Interstitial Re in diamond cubic Si [Fd-3m] (net spin 0 μB at charge +1 and 1 μB at charge 0) was studied in HISS + one-dimensional multiphonon theory with HSE06 coupling (remark: from an extrapolated curve; other routes probably dominate; such values missed their lab check badly, and real capture can be far faster), where its direct multiphonon capture cross-section at 300 K (electron capture at charge +1) equals 1.5e-23 cm². Within PBEsol + Boltzmann transport with a constant mean free path, A15 SnTa3 (r2SCAN structure) (remark: the same calculation in r2SCAN missed its lab check) is found to have an ordinary weak-field Hall coefficient at 295 K (negative if electron-like) of 2.98 ×10⁻¹⁰ m³/C. Cl-doped Σ7 (321)[-111] symmetric tilt grain boundary in bcc Mo (most stable site, one solute atom per 0.93 nm²) was studied in DFT-r2SCAN, where its shortest Cl-Mo distance from the solute equals 2.29 Å, its Bader charge of the Cl solute equals -0.95 e and its Voronoi volume of the Cl solute equals 14.2 Å³. Within DFT-r2SCAN, an In atom (bonded to 5 O; 3.74 Å from the defect) at interstitial H (charge -1; as a hydroxyl; nearest metals Ga at 2.5 Å, In at 2.7 Å, Zn at 3.0 Å, In at 3.4 Å and In at 3.5 Å) in amorphous InGaZnO4 quenched at 270 K/ps (remark: such values missed their lab check, which had only other elements; a learned potential made the glass; it may ionize in a larger cell; metals trap two of the electrons, and in HSE06 such forms are almost never as stable as charge +1) is found to have a quadrupole coupling C_Q of ¹¹⁵In of -233 MHz and a field-gradient asymmetry η of 0.74. the N + Rb system (two neutral atoms in free space) (lowest electronic state found, classical scattering by the repulsive part of the potential, by centre-of-mass energy) was studied in scalar-relativistic LDA (remark: not checked against measurements), where its momentum-transfer cross section (at 100 eV) equals 2.55 Å², its momentum-transfer cross section (at 300 eV) equals 1.51 Å², its momentum-transfer cross section (at 1000 eV) equals 0.699 Å² and its momentum-transfer cross section (at 3000 eV) equals 0.306 Å². Within DFT (LDA), w-GaN:La with La at 16.7% of cation sites ((0001) film at -3% biaxial strain, one quasi-random Ga40La8N48 cell) (remark: not checked against measurements) is found to have an electromechanical coupling kt² of 0.8 %. Within PBEsol on HSE06 geometries, a Fe-for-Hf substitution (FeHf) in monoclinic HfO2 [P2_1/c] (charge -2, spin 2, about C1 symmetry, nucleus: Hf with 7 O at 1.96 to 2.29 Å, 3.85 Å from the atom with the most spin) (remark: hardly checked against measurements for such a metal; the isotropic part lacks core polarization) is found to have an isotropic ¹⁷⁷Hf hyperfine coupling a of 3.96 MHz and an axial ¹⁷⁷Hf hyperfine coupling b (A∥ = a + 2b) of 0.21 MHz. Al on Ga's site with added H near the interface of amorphous SiO2 on amorphous InGaZnO4 (model 2) (6.4 Å into the amorphous InGaZnO4 from interface 1) was studied in DFT-r2SCAN (remark: one site in one model; not checked against measurements), where its passivation reaction energy (negative if exothermic) exchanging atoms with H2 molecules (Fermi level at mid-gap of amorphous InGaZnO4) equals -1.87 eV. Within scalar-relativistic PBE0, the H + Ga system (two neutral atoms in free space) (lowest electronic state found, relative to the separate atoms) (remark: not checked against measurements) is found to have an interaction energy (1.2 Å apart) of -0.678 eV and an interaction energy (1.3 Å apart) of -1.711 eV. tetragonal (P42/nmc) ZrO2 with Mn on 9.38% of the cation sites and compensating vacancies on 4.69% of the O sites (stress-free, one quasi-random Zr29Mn3O61 cell) was studied in r2SCAN+rVV10 (remark: not checked against measurements; an electronic state is unsure), where its mean optical permittivity equals 5.06. TaF5 adsorbed on Si-terminated TaSi2(10-12) was studied in r2SCAN+rVV10//rev-vdW-DF2 (remark: the same calculation in rev-vdW-DF2 missed its lab check on binding energies), where its harmonic free energy of adsorption at 10 Pa (200 °C) equals 0.31 eV, its harmonic free energy of adsorption at 10 Pa (300 °C) equals 0.55 eV and its harmonic free energy of adsorption at 10 Pa (400 °C) equals 0.79 eV. the reaction H2O* + Cl* → HCl* + OH* on Si-terminated CoSi2(111) was studied in harmonic transition-state theory on rev-vdW-DF2 (remark: this method missed its lab check on barriers; a lower minimum lies just before the saddle; no saddle was found on the path), where its log10 of the forward rate constant in s⁻¹ (200 °C, per site at unit coverages) equals 11.5, its log10 of the forward rate constant in s⁻¹ (300 °C, per site at unit coverages) equals 12.1 and its log10 of the forward rate constant in s⁻¹ (400 °C, per site at unit coverages) equals 12.5.